| Compound | Symmetry | System | Theory | Remark | Result |
|---|---|---|---|---|---|
| Al4PAs2Sb | P-42m | - | r²SCAN | without LO-TO splitting | maximum zone-center phonon frequency (no LO-TO splitting) 401 cm-1 |
| MgLu₂Zn | Fm3̄m, cubic | - | HSE | without LO-TO splitting | maximum zone-center phonon frequency (no LO-TO splitting) 236 cm-1 |
| Zn₂ScNO₂ | Cmc2₁, orthorhombic | - | GGA-PBEsol | - | incompressibility 127 GPa |
| Ag2TlPBr6 | R-3 | - | optPBE-vdW | - | electron effective mass 0.69 m0 |
| TaMoCN | R3m, rhombohedral | - | r²SCAN+SOC | - | near-Fermi-level density of states (DOS, window half-width ≈ 0.2 eV) 0.344 states/eV per atom; average Fermi velocity 5.740 10⁵ m/s |
| BaHfSbP | Cm, monoclinic | - | r²SCAN+SOC | doubtful: it includes the strain energy of another functional's geometry | enthalpy of mixing ΔH_mix from the R3̄m end members BaHfP₂ and BaHfSb₂ 37.52 meV per atom |
| Si₃C | P3m1, trigonal | at 3 gigapascals | HSE | - | theoretical VBM–CBM gap 0.00 eV |
| InAu₂Sb | Pm, monoclinic | uniaxial strain ∥ [010]: +0.75% | r²SCAN | without LO-TO splitting | maximum zone-center phonon frequency (no LO-TO splitting) 141 cm-1 |
| BaPt2Zn2 | I4/mmm | at 2 GPa | r²SCAN | - | lowest optical phonon frequency at Γ (imaginary shown as negative) 63.15 cm-1 |
| CoIn | Pm3̄m, cubic | - | MACE-MPA-0 (machine-learned potential) | - | mean atomic volume 15.3 Å3/atom |
| RhPdZnAl | P4mm, tetragonal | - | r²SCAN | - | lattice constant a 3.021 Å; unit-cell edge length c 5.957 Å; mass per unit volume 9.213 g/cc; mean distance to the closest neighbouring atom 2.582 Å; minimum distance from Pd to its nearest neighbors 2.626 Å; first-shell Pd bond distance (max.) 3.047 Å |
| Rb₂AsAgCl₆ | Fm3̄m, cubic | - | GGA-PBEsol | - | mean atomic volume 26.6 Å3/atom |
| FeBe3 | P4/mmm | -0.8% uniaxial strain along [110] | rev-vdW-DF2 | not the ground state | near-Fermi-level density of states (DOS, window half-width ≈ 0.4 eV) 0.532 states/eV per atom; largest single-site spin moment (m_max) 0.971 Bohr magnetons; strain energy E_s 0.427 meV per atom; uniaxial stress (+ tensile, − compressive) -2.218 GPa |
| Sc₂RuAl | P4/mmm, tetragonal | at 1.5 gigapascals | r²SCAN | - | lowest optical phonon frequency at Γ (imaginary shown as negative) 164.6 cm-1 |
| Ag₄Ta₂AsPO₁₂ | P1, triclinic | - | r²SCAN | - | mean atomic volume 14.0 Å3/atom |
| Ti₆FeRuRh₄ | I4/mmm, tetragonal | - | SevenNet-l3i5 (machine-learned potential) | doubtful: it relaxed to a cell whose proportions differ from the given one's by over 8% | incompressibility 177 GPa |